Simulation summary

Hg3Mg3S5Se (Cm) / PET-OMat-S (machine-learned potential) / incompressibility 50 GPa
Co2NiCu2 (Immm) / EAM (force field) / incompressibility 156 GPa
Ge2HfSi2Ti (F222) / DFT (PBE) / incompressibility 124 GPa
Al2As3Ga (Cmc21) / r2SCAN+rVV10 / incompressibility 77 GPa
As2H18Na3P (P-3m1) / PET-OMat-S (machine-learned potential) / incompressibility 19 GPa
AlGa2InSb4 (Pm) / DFT (PBE) / incompressibility 43 GPa
Ge6Si5Sn (P-4m2) / MACE-MPA-0 (machine-learned potential) / incompressibility 69 GPa
HfSi4Ti2Zr (Pm) / SevenNet-0 (machine-learned potential) / incompressibility 140 GPa
antiperovskite Ca3SnO (Pm-3m) / MACE-MPA-0 (machine-learned potential) / incompressibility 61 GPa
GaIn2O6Sc (R3) / SevenNet-l3i5 (machine-learned potential) / incompressibility 165 GPa
BaO9Sn2Sr2Ti (P-3m1) / rigid-ion Morse (force field) / incompressibility 158 GPa
InN5Sc4 (C2/m) / DFT (PBEsol) / incompressibility 205 GPa
CoFeMn2Ni10Pd2 (I4/mmm) / PET-OMat-S (machine-learned potential) / incompressibility 180 GPa
CoMoSi (F-43m) / SevenNet-0 (machine-learned potential) / incompressibility 183 GPa
MoFeAl (I4mm) / EAM (force field) / incompressibility 104 GPa
CdNiSnZn (P3m1) / DFT (PBEsol) / incompressibility 78 GPa
Al4GeO8 (C2/m) / DFT (PBEsol) / incompressibility 181 GPa
MoO4W (Cm) / CHGNet 0.3.0+D3(BJ) (machine-learned potential) / incompressibility 58 GPa
Al2As3Ga3P2 (Cm) / GFN1-xTB (tight binding) / incompressibility 64 GPa
Cs3RbBr2I2 (I4mm) / DFT (PBEsol) / incompressibility 14 GPa
Al2CuNi (Imm2) / PET-OMat-S (machine-learned potential) / incompressibility 119 GPa
PdSi2Ti (P21/m) / PET-OMat-S (machine-learned potential) / incompressibility 138 GPa
GeO8Si2Sn (Immm) / DFT (r2SCAN) (remark: doubtful: two programs disagree under PBEsol) / incompressibility 268 GPa
Ag2Li2OS (Immm) / DFT (r2SCAN) / incompressibility 51 GPa